r2SCAN+rVV10 shifted to the HSE06 gap predicts that Ba2(CN2)Cl2 in No. 12 has a n_∞ of 1.77, a high-frequency dielectric constant of 3.12, a n at 589 nm of 1.80, a long-wavelength birefringence of 0.222, a birefringence at 589 nm of 0.244 and a ν_d of 37.
DFT (r2SCAN) predicts that yttrium niobium germanide (YNbGe) in No. 139 has an elastic constant C11 of 145 GPa, an elastic constant C12 of 125 GPa, an elastic constant C13 of 54.1 GPa, an elastic constant C33 of 191 GPa, an elastic constant C44 of 69.9 GPa and an elastic constant C66 of 102 GPa.
DFT (r2SCAN) predicts that Rh3GeB in No. 127 (remark: metallic, and in good metals electrons carry most of the heat) has a ratio of bulk modulus to shear modulus of 2.94, a longitudinal sound velocity of 5.74 km/s, a shear sound velocity of 2.78 km/s, an average acoustic velocity of 3.12 km/s, a T_Debye of 395 K and a minimum lattice thermal conductivity κ_min of 1.1 W/m-K.
r2SCAN+U predicts that strontium lanthanum titanium oxide (SrLaTi2O6) in No. 121 has a bare intraband plasma frequency ħω_p of 2.66 eV, a lowest unscreened intraband plasma energy over electric-field directions of 2.58 eV, a lowest plasmon energy ħω_pl of 1.22 eV, an energy width of the transparent range above the plasmon of 2.98 eV, a solar absorptance at zero transmittance of 77 % and a visible light transmittance of a 10 nm film of 93 %.
DFT (r2SCAN) gives CsMgAcF6 in Imma an effective mass of electrons of 0.51 mₑ.
DFT (r2SCAN) gives GdYScSbO7 in No. 74 a mean Gd Bader volume of 14.5 Å³, a mean Y Bader volume of 12.4 Å³, a mean Sc Bader volume of 8.4 Å³, a mean Sb Bader volume of 8.9 Å³ and a mean O Bader volume of 13.7 Å³.
DFT (r2SCAN) gives the Y-Ni-Al compound Y3Ni2Al7 in No. 166 a 4d-projected local density of states at the Fermi level per eV per yttrium atom of 0.78, a 3d-projected local density of states at the Fermi level per eV per nickel atom of 0.39 and a 3p-projected local density of states at the Fermi level per eV per aluminum atom of 0.25.
DFT (r2SCAN) predicts that the Zr-Ni compound ZrNi2 in No. 63 has a 4d-projected local density of states at the Fermi level per eV per zirconium atom of 0.94 and a 3d-projected local density of states at the Fermi level per eV per nickel atom of 0.51.
DFT (r2SCAN) predicts that the Ti-Ir-Zn compound TiIr3Zn2 in No. 65 has a B_0 of 241 GPa.
DFT (r2SCAN) predicts that the Mn-Rh-In compound MnRh3In2 in No. 164 has a relative change in magnetic moment per unit volumetric strain, (dM/M)/(dV/V) of 0.21 and a bulk modulus of 173 GPa.
DFT (r2SCAN) predicts that the Mg-Ni-Ru-Ga compound MgNiRuGa in No. 47 has an elastic constant C44 of 77.9 GPa, an elastic constant C55 of 93.3 GPa and an elastic constant C66 of 127 GPa.
DFT (r2SCAN) predicts that the La-Ni-Zn compound La2NiZn7 in No. 115 has a formation energy of -0.33 eV atom⁻¹.
DFT (r2SCAN) predicts that the Zr-Pd-Cu-Zn compound Zr3Pd2CuZn3 in No. 189 has an EFG V_zz (Zn) of -2.30 ×10²¹ V/m², a η_Q(Zn) of 0.37, an abs(C_Q) for Zn of 6.79 MHz and a highest nuclear quadrupole resonance frequency of zinc of 1.98 MHz.
DFT (r2SCAN) gives the Ti-Nb-Ni-Sn compound Ti4NbNi5Sn5 in No. 160 an interband imaginary permittivity ε″ at 3 eV of 16 and an interband imaginary permittivity ε″ at 5 eV of 8.5.
DFT (r2SCAN) predicts that the Sc-Mg-Ru compound ScMg2Ru in No. 71 has an ε_1 at 633 nm of 0.94 and an ε″(633 nm) of 21.
DFT (r2SCAN) gives the Sc-Ag-In compound Sc3Ag2In4 in No. 12 a magnetization of 0.083 T and a spin polarization at E_F of 16 %.